According to r²SCAN, TiFeB (space group P-62m) has a calculated bandgap of 0.00 eV.
At the HSE level, ordered Mg0.2Cd0.8Te (space group I-4m2) shows a calculated bandgap of 1.85 eV.
According to r²SCAN, CeAlBO5 (space group C2/c) has a calculated bandgap of 1.80 eV.
According to r²SCAN, W23Si44Bi8As2 (space group P4/mmm) has a calculated bandgap of 0.00 eV.